compound, symmetry, system, theory, result
L12 TaIr3(311) surface, -, 7.0 Å film, PBEsol, workfunction 4.8 eV
ScCuSnS3, Cmc21, "(110) surface, 7.2 Å film", HSE06, theoretical minimum direct band gap 2.249 eV
Al4Se3SCl4, "P3m1, No. 156", -, HSE06+D3, average volume per atom 26 Å^3/atom
YAgIn5, P4/mmm, "Al substituting for In (12-fold site), 5% Al", PBEsol, DOS within ~0.4 eV of EF 0.419 states/eV per atom